Simulation summary

At the r²SCAN level, HfTi2Ru3 in P-3m1 shows a modulus of rigidity (G) of 110 GPa and a Young's modulus of elasticity of 283 GPa.

At the r²SCAN level, LuScTi4Ni8Pd10 in P4/mmm, #123 shows a modulus of rigidity (G) of 85 GPa and a Young's modulus of elasticity of 221 GPa.

According to r2SCAN+U, SrV2O(PO4)2 in Pnma has a modulus of rigidity (G) of 45 GPa and a Young's modulus of elasticity of 118 GPa.

According to r²SCAN, CoNi2Si6 in Immm, #71 has a modulus of rigidity (G) of 90 GPa and a Young's modulus of elasticity of 233 GPa.

At the r2SCAN+rVV10 level, tetragonal CsAuI3 perovskite in I4/mmm shows a modulus of rigidity (G) of 7 GPa and a Young's modulus of elasticity of 19 GPa.

According to r2SCAN+rVV10, Cs7CaTe5F23 in P-1, #2 has a modulus of rigidity (G) of 6 GPa and a Young's modulus of elasticity of 17 GPa.

According to r²SCAN, Sr5Cu6O8 in Im-3m has a modulus of rigidity (G) of 45 GPa and a Young's modulus of elasticity of 118 GPa.

At the r²SCAN level, HfSb in Cmcm shows a modulus of rigidity (G) of 64 GPa and a Young's modulus of elasticity of 159 GPa.

At the GGA-PBEsol level, Ba2PdGe in P21/m, #11 shows a modulus of rigidity (G) of 10 GPa and a Young's modulus of elasticity of 27 GPa.

According to r²SCAN, CdPtO3 in R-3, #148 has a modulus of rigidity (G) of 42 GPa and a Young's modulus of elasticity of 115 GPa.

According to r2SCAN+rVV10, ferroelectric tin hypothiodiphosphate has a modulus of rigidity (G) of 14 GPa and a Young's modulus of elasticity of 35 GPa.

At the r²SCAN level, Hf2Pt2Cu2InAl in P-4m2, #115 shows a modulus of rigidity (G) of 40 GPa and a Young's modulus of elasticity of 112 GPa.

At the r2SCAN+rVV10 level, mercury(II) tungstate in Pca21, #29 shows a modulus of rigidity (G) of 38 GPa and a Young's modulus of elasticity of 91 GPa.

At the r²SCAN level, SrIrIn4 in Pmma, #51 shows a modulus of rigidity (G) of 39 GPa and a Young's modulus of elasticity of 98 GPa.

At the r²SCAN level, MnCo5Pt4 in C2 shows a modulus of rigidity (G) of 85 GPa and a Young's modulus of elasticity of 225 GPa.

According to GGA-PBEsol, TiCrFe2Sb2 in I-42d, #122 has a modulus of rigidity (G) of 57 GPa and a Young's modulus of elasticity of 153 GPa.